Computed values

When V2ZnC MAX phase is calculated with r2SCAN meta-GGA, the electrical resistivity due to phonon scattering at 300 K in the direction of highest conductivity, calculated with r²SCAN is 56.08 micro-ohm cm. When Y5SiS4 in I4/m is calculated with r2SCAN meta-GGA, the electrical resistivity due to phonon scattering at 300 K in the direction of highest conductivity, calculated with r²SCAN is 18.03 micro-ohm cm. We ran r2SCAN meta-GGA on Pr2ZnBi4 in P-4m2 and found that its electrical resistivity due to phonon scattering at 300 K in the direction of highest conductivity, calculated with r²SCAN is 16.28 micro-ohm cm. We ran r2SCAN meta-GGA on Ti4ON in P2/m, monoclinic and found that its electrical resistivity due to phonon scattering at 300 K in the direction of highest conductivity, calculated with r²SCAN is 25.47 micro-ohm cm, its r2SCAN electrical resistivity anisotropy ratio (max/min) is 2.94, its phonon-limited resistivity at 77 K from the Ziman formula (r2SCAN) is 3.88 micro-ohm cm, its phonon-limited (1/ρ)(dρ/dT) at T = 300 K from r2SCAN is 0.420 % per K, its Drude mean free time of electrons at 300 K from the r2SCAN functional is 11.4 fs and its ħω_p (r²SCAN) is 3.13 eV.